Simulation summary

PrCrThN3 in Imm2, No. 44, neutral N vacancy (V(N)), under nitrogen-rich conditions by r2SCAN+rVV10 → ΔEf 2.9 eV
BaBi2O4 in C2/m, No. 12, neutral O vacancy (V(O)), under oxygen-rich conditions by r2SCAN+rVV10 → ΔEf 3.6 eV
La2Pd2O5 in P42/m, neutral O vacancy, O-rich by r2SCAN → ΔEf 3.5 eV
LaThPd6 in P4/mmm, No. 123, neutral Pd vacancy (V(Pd)), under palladium-rich conditions by r2SCAN → ΔEf 1.5 eV